Computed values

gas-phase fragmentation of the MoF2Cl3⁻ anion to MoFCl3⁻ and atomic fluorine | ωB97M-V//ωB97X-D3(BJ) (remark: not checked against measurements) | energy of dissociation at 0 K: 4.78 eV
gas-phase cleavage of PO(OH)2⁺ into PO(OH) and OH with charge retention on OH | ωB97M-V//ωB97X-D3(BJ) (remark: not checked against measurements) | energy of dissociation at 0 K: 7.22 eV